Simulation summary

PBEsol predicts that a (110) film of CeAl (about 9 Å thick, with La for the outermost Ce) has a net moment of 0.26 μB/atom. HSE06+D3(BJ) gives a Sb_Se center (site 1 of 4) in trigonal TaMoS2Se2 [P3m1, No. 156] (1/12 substitution) (remark: doubtful: it includes the strain energy of another functional's geometry) a substitution energy of 2.19 eV. HSE06 predicts that a Na_Pb center in rock-salt lead selenide (1/16 substitution) has a substitution energy of -0.28 eV. OFR2 predicts that a Ca_Mg center in tetragonal SrMgTiPt2 [I-4m2, No. 119] (1/5 substitution) has a density of states within about 0.4 eV of the Fermi level of 0.861 states/eV per atom. rev-vdW-DF2 gives Hf substituting for Ti (site 2 of 3) in MgTi5Ni6 [C2/m] (1 in 10) a density of states within about 0.4 eV of the Fermi level of 0.999 states/eV per atom. HSE06 gives orthorhombic RbUAuSe3 [Cmcm, No. 63] a net moment of 0.33 μB/atom. PBEsol+D3(BJ) gives a Sb_Ge center (site 1 of 2) in tetragonal BeCdGe2As4 [I-4, No. 82] (1/10 substitution) (remark: doubtful: the moment doesn't fit the electron count, so bands are partly filled on this k-mesh) a theoretical gap between filled and empty levels of 0.000 eV. vdW-DF3-opt1 gives an Y_Sc center (next to 1 Fe, 6 Sc and 7 Zn) in monoclinic Sc6FeZn5 [C2/m, No. 12] (1/12 substitution) a substitution energy of 0.29 eV. r²SCAN+D3(BJ) predicts that a sheet of PdSeS [P3m1] (5 layers) (remark: doubtful) has a work function of 5.04 eV. HSE06 predicts that MgCr5Te3Se5 [Cm] has a net moment of 1.14 μB/atom. LDA predicts that rhombohedral ZnCN2 (zinc cyanamide) [R-3m, No. 166] has a mean electron mass of 0.64 m_e. PET-OMat-S (machine-learned potential) predicts that tetragonal ZrTaSi [I4/mmm, No. 139] has a shear modulus (Hill average) of 67.99 GPa, a Young's modulus (Hill average) of 177.3 GPa, an elastic constant C11 of 203.3 GPa, an elastic constant C12 of 170.4 GPa, an elastic constant C13 of 76.99 GPa and an elastic constant C33 of 301.3 GPa. r2SCAN predicts that a Si_Al center in tetragonal RhGa4Al [I4/mcm, No. 140] (1/4 substitution) has a substitution energy of 0.50 eV. EV93 gives a Pt_Co (q = 0) center (site 3 of 5) in monoclinic Co5Pt7 [Cm, No. 8] (36-atom supercell) a density of states within about 0.4 eV of the Fermi level of 1.008 states/eV per atom, a spin polarisation near the Fermi level of -45.22 %, a net spin moment of the cell of 33.12 μB and a largest spin moment on one atom of 1.952 μB. rev-vdW-DF2 predicts that the (101) surface of Y5Pd4In [P4/mmm] (3.4 Å film) (remark: doubtful: it includes the strain energy of another functional's geometry) has a surface energy of 1.54 J/m2. PET-OMAD-S (machine-learned potential) predicts that a Ge_Te (q = 0) center in orthorhombic Cu2CdGeS2Te2 [Fmm2, No. 42] (relative to the pure elements, supercell of 32 atoms) has a defect formation energy of 1.18 eV.